Compound  Case  Method  Remark  Result
pristine (10-10) face of AlN  ordered monolayer of the amine C4H11N (R-NH2 → RNH2*, R = butyl), Γ = 4.32 molecules nm⁻², 2/cell  r2SCAN+rVV10 on rev-vdW-DF2 geometries  this kind of calculation missed its lab check; such changes were mostly too negative; protons moved, so the layer isn't quite the equation's product  work function shift relative to the uncoated surface, from the vacuum potential step in the absence of band bending -0.31 eV
clean wz-ZnO(10-10) surface  ordered monolayer of the alcohol C8H18O (R-OH → RO* + H*, R = octyl, H* on a surface anion), Γ = 3.98 molecules nm⁻², 2/cell  BEEF-vdW on rev-vdW-DF2 geometries  this kind of calculation missed its lab check; such changes were mostly too negative; protons moved, so the layer isn't quite the equation's product  work function shift relative to the uncoated surface, from the vacuum potential step in the absence of band bending -0.90 eV
pristine (10-10) face of GaN  ordered monolayer of the phosphonic acid C10H6F17O3P (R-PO(OH)2 → RPO3H* + H*, R = 1H,1H,2H,2H-perfluorodecyl, H* on a surface anion), Γ = 2.43 molecules nm⁻², 2/cell  optB88-vdW on rev-vdW-DF2 geometries  this kind of calculation missed its lab check; such changes were mostly too negative; protons moved, so the layer isn't quite the equation's product  work function shift relative to the uncoated surface, from the vacuum potential step in the absence of band bending 1.29 eV
unmodified palladium (111)  ordered monolayer of the amine C18H39N (R-NH2 → RNH2*, R = octadecyl), Γ = 4.36 molecules nm⁻², 2/cell  r2SCAN+rVV10 on rev-vdW-DF2 geometries  this kind of calculation missed its lab check; r2SCAN+rVV10's magnetism here may be an artefact; such changes were mostly too negative  work function change upon coating -2.98 eV